Crystal & Space group & Case & Theory & Remark & Result \\
\hline
KCoBr3 & P63/mmc & no spin & DFT-r2SCAN & - & electronic DOS in a window of about ±0.2 eV centered on the Fermi energy 1.067 states/eV per atom; relative energy (reference: run with ferromagnetic initial moments) 1178 meV per Co atom \\
Hf$_3$Fe$_4$Al & R-3m & - & DFT-PBEsol & - & electronic DOS in a window of about ±0.2 eV centered on the Fermi energy 0.858 states/eV per atom \\
RuCo$_2$CuAl$_4$ & I4/mmm & -0.75% (001) biaxial strain & MS-PBEl & - & electronic DOS in a window of about ±0.2 eV centered on the Fermi energy 0.266 states/eV per atom \\
Co2RhNi2Al5 & Amm2 & +1% biaxial strain in the (010) plane, other dimensions held & DFT-PBEsol & doubtful: the k-mesh, or the interpolation on it, may be too coarse & electronic DOS in a window of about ±0.2 eV centered on the Fermi energy 0.544 states/eV per atom \\
Sc2TiZnN & P4/mmm & -1.5% uniaxial strain along [001] & MS-B86bl & - & electronic DOS in a window of about ±0.2 eV centered on the Fermi energy 0.492 states/eV per atom; energy relative to the unstrained structure 2.790 meV per atom; uniaxial tensile stress (negative in compression) -4.413 GPa \\
HfPt$_2$Al & Fm-3m & - & LDA (VWN) & - & electronic DOS in a window of about ±0.2 eV centered on the Fermi energy 0.531 states/eV per atom; avg. Fermi velocity v$_F$ 6.483 10⁵ m/s \\
CaNiSi$_2$ & R-3m & - & DFT-PBEsol & - & electronic DOS in a window of about ±0.2 eV centered on the Fermi energy 0.299 states/eV per atom; avg. Fermi velocity v$_F$ 6.860 10⁵ m/s; energy relative to the Cmcm phase 20.62 meV per atom; Poisson's ratio ν$_H$ in the Hill approximation 0.258; polycrystalline longitudinal sound velocity 6.529 km/s; isotropic aggregate V$_S$ 3.731 km/s \\
Zr$_2$Ti$_2$C$_3$ & C2/m & - & SOGGA11 & - & electronic DOS in a window of about ±0.2 eV centered on the Fermi energy 0.440 states/eV per atom \\
PtAl$_4$Ga & P4/mmm & with the lattice vectors of PtAl$_4$Si & DFT (LDA) & - & electronic DOS in a window of about ±0.2 eV centered on the Fermi energy 0.276 states/eV per atom \\
Hf$_5$Bi$_4$ & I4/m & -0.8% (001) biaxial strain & DFT-r2SCAN & - & electronic DOS in a window of about ±0.2 eV centered on the Fermi energy 1.010 states/eV per atom; energy relative to the unstrained structure 1.139 meV per atom; mean in-plane stress σ$_∥$ (positive = tensile) -0.696 GPa \\
HfZr4Zn5 & P4/mmm & +1.6% uniaxial strain along [100], other dimensions held & HSEsol+SOC & - & electronic DOS in a window of about ±0.2 eV centered on the Fermi energy 0.194 states/eV per atom \\
Rh$_4$NiCu$_5$ & P3m1 & with the lattice vectors of Co$_4$NiCu$_5$ & DFT-r2SCAN & - & electronic DOS in a window of about ±0.2 eV centered on the Fermi energy 0.740 states/eV per atom; spin polarization near E$_F$ -8.61 %; largest atomic spin magnetic moment 0.726 Bohr magnetons \\
Hf$_5$Ga$_3$ & P4/mmm & - & DFT-r2SCAN & - & electronic DOS in a window of about ±0.2 eV centered on the Fermi energy 0.502 states/eV per atom \\
Ta5Cr4 & I4/mmm & - & DFT-r2SCAN & - & electronic DOS in a window of about ±0.2 eV centered on the Fermi energy 0.851 states/eV per atom \\
A15 V$_3$Ir & Pm-3n & - & DFT (LDA) & - & electronic DOS in a window of about ±0.2 eV centered on the Fermi energy 0.702 states/eV per atom \\
LaAuGe & P6$_3$mc & - & DFT-r2SCAN & doubtful: the average over energy may be far from the value at the Fermi level itself, and can even change the other way & electronic DOS in a window of about ±0.2 eV centered on the Fermi energy 0.273 states/eV per atom \\
ZrRuSi & P-62m & - & DFT-HSE06 & - & electronic DOS in a window of about ±0.2 eV centered on the Fermi energy 0.306 states/eV per atom \\
Cd$_3$SnSe$_2$Te$_2$ & P4mm & - & DFT-r2SCAN & - & electronic DOS in a window of about ±0.2 eV centered on the Fermi energy 0.183 states/eV per atom \\
MnFeRhGe & F-43m & -1.6% (111) biaxial strain & DFT (LDA) & - & electronic DOS in a window of about ±0.2 eV centered on the Fermi energy 0.627 states/eV per atom; avg. Fermi velocity v$_F$ 1.765 10⁵ m/s; spin polarization near E$_F$ 92.38 %; largest atomic spin magnetic moment 2.816 Bohr magnetons; magnetocrystalline anisotropy per atom (positive favours an easy axis over an easy plane) -0.023 meV per atom; MAE density (easy axis if positive) -0.305 MJ/m³ \\
GaBiSe & R-3m & - & DFT (LDA) & - & electronic DOS in a window of about ±0.2 eV centered on the Fermi energy 0.405 states/eV per atom \\
Hf5Te4 & I4/m & +1% biaxial strain in the (001) plane, other dimensions held & MS0 & - & electronic DOS in a window of about ±0.2 eV centered on the Fermi energy 0.544 states/eV per atom \\
PtNi7 & P-6m2 & +1.2% biaxial strain in the (0001) plane & DFT-HSE06 & doubtful: the cells may be in different spin or electronic states, so their differences needn't come from the stated change & electronic DOS in a window of about ±0.2 eV centered on the Fermi energy 0.293 states/eV per atom; spin polarization near E$_F$ -28.35 %; largest atomic spin magnetic moment 0.958 Bohr magnetons \\
Ti2IrPtNi2Al2 & P-4m2 & - & DFT-HSE06 & - & electronic DOS in a window of about ±0.2 eV centered on the Fermi energy 0.574 states/eV per atom \\
Co$_3$Zn$_2$Ga & P-3m1 & - & DFT-r2SCAN & - & electronic DOS in a window of about ±0.2 eV centered on the Fermi energy 0.606 states/eV per atom \\
ScCuNiGe2 & I-4m2 & on the lattice of YCuNiGe2 & DFT-PBEsol & - & electronic DOS in a window of about ±0.2 eV centered on the Fermi energy 0.425 states/eV per atom \\
CoNi3 & I4/mmm & on the lattice of PtNi3 & DFT-r2SCAN & - & electronic DOS in a window of about ±0.2 eV centered on the Fermi energy 1.333 states/eV per atom; spin polarization near E$_F$ -77.98 %; Hill-averaged shear modulus G$_H$ 33.98 GPa; polycrystalline Young's modulus (Hill) 91.70 GPa; elastic stiffness c11 98.85 GPa; elastic stiffness c12 93.46 GPa \\
WAu$_3$ & Pmmn & - & BLYP & - & electronic DOS in a window of about ±0.2 eV centered on the Fermi energy 1.244 states/eV per atom \\
Nb$_2$P$_3$ & Cmcm & - & DFT-PBEsol & - & electronic DOS in a window of about ±0.2 eV centered on the Fermi energy 0.541 states/eV per atom \\
Fe$_7$Ni & Cmmm & +1.2% (001) biaxial strain & vdW-DF-C09 & - & electronic DOS in a window of about ±0.2 eV centered on the Fermi energy 1.007 states/eV per atom; spin polarization near E$_F$ 18.49 %; largest atomic spin magnetic moment 2.380 Bohr magnetons \\
MnFeCo$_2$Ni & Fmm2 & +2.4% (001) biaxial strain & vdW-DF2 & - & electronic DOS in a window of about ±0.2 eV centered on the Fermi energy 1.534 states/eV per atom; spin polarization near E$_F$ -19.71 %; largest atomic spin magnetic moment 2.104 Bohr magnetons \\
Ta4Ni & I4/m & - & DFT-HSE06 & - & electronic DOS in a window of about ±0.2 eV centered on the Fermi energy 0.813 states/eV per atom \\
PbSiGe$_2$ & Amm2 & +1.6% [100] uniaxial strain & DFT-PBEsol & - & electronic DOS in a window of about ±0.2 eV centered on the Fermi energy 0.084 states/eV per atom; energy relative to the unstrained structure 1.545 meV per atom; uniaxial tensile stress (negative in compression) 1.263 GPa \\